Computed values

We ran LDA (VWN) on cubic strontium tin oxide ((111) in-plane biaxial strain of +3%, no out-of-plane cell relaxation) and found that its harmonic average of the effective mass of holes over crystal directions is 1.070 mₑ.
We ran DFT (r2SCAN) on scandium sesquiselenide (space group Fddd) (+1.5% uniaxial deformation along [001]) and found that its harmonic average of the effective mass of holes over crystal directions is 0.377 mₑ, its strain-induced change in total energy is 1.483 meV/atom and its longitudinal stress in uniaxial tension (+) or compression (−) is 1.369 GPa.
When C₆H₈S₄ (space group P1) (under 4 GPa) is calculated with MVS (remark: doubtful), the harmonic average of the effective mass of holes over crystal directions is 2.412 mₑ.
When CdPb₃Se₂Te₂ (space group R-3m) ((11-20) in-plane biaxial strain of +1.5%, no out-of-plane cell relaxation) is calculated with DFT (r2SCAN), the harmonic average of the effective mass of holes over crystal directions is 0.351 mₑ, the strain-induced change in total energy is 4.121 meV/atom and the average in-plane stress (tensile positive) is 1.485 GPa.
When C₈H₆N₂O₂Se₄ (space group P-1) is calculated with r2SCAN+D3(BJ), the harmonic average of the effective mass of holes over crystal directions is 0.511 mₑ.
We ran optB88-vdW on Zn3SbI3 (space group Pm) and found that its harmonic average of the effective mass of holes over crystal directions is 0.235 mₑ.
When ThTlAuSe3 (space group Cmcm) is calculated with BEEF-vdW, the harmonic average of the effective mass of holes over crystal directions is 1.216 mₑ and the median energy of optical transitions is 3.973 eV.
We ran HSE06+D3(BJ) on C₂₂H₁₀Cl₄N₂ (space group P-1) (under 2 GPa) (remark: doubtful) and found that its harmonic average of the effective mass of holes over crystal directions is 1.802 mₑ.
We ran DFT-PBEsol on BaLuAgS3 (space group Cmcm) and found that its harmonic average of the effective mass of holes over crystal directions is 0.515 mₑ.
We ran PBEsol+D3 on C₁₂H₁₄N₄O₆Cd (space group P-1) (remark: doubtful) and found that its harmonic average of the effective mass of holes over crystal directions is 2.951 mₑ.
We ran DFT-PBEsol on AgBaPSe₄ (space group I-4) (using the BaAgPS₄ cell parameters) (remark: doubtful: it relaxed to a cell whose proportions differ from the given one's by over 8%) and found that its harmonic average of the effective mass of holes over crystal directions is 1.823 mₑ and its median energy of optical transitions is 4.273 eV.
When Al₄InSb₄As (space group I-4) is calculated with rSCAN, the harmonic average of the effective mass of holes over crystal directions is 0.195 mₑ.
When Li4OBr2 (space group I4/mmm) (+2% biaxial strain in the (110) plane, other dimensions held) is calculated with hybrid DFT (HSE06) (remark: doubtful), the harmonic average of the effective mass of holes over crystal directions is 2.193 mₑ.
We ran DFT (LDA) on ordered Mg₀.₅Cd₀.₅S (space group P3m1) and found that its harmonic average of the effective mass of holes over crystal directions is 0.501 mₑ.
When C₄H₂₀B₄Br₂N₂O₆ (space group P-1) (under 3 GPa) is calculated with rev-vdW-DF2 (remark: doubtful), the harmonic average of the effective mass of holes over crystal directions is 3.982 mₑ.
When SiCl₃ (space group R-3) ((0001) in-plane biaxial strain of -2.4%, no out-of-plane cell relaxation) is calculated with r2SCAN+D3(BJ) (remark: doubtful), the harmonic average of the effective mass of holes over crystal directions is 2.355 mₑ.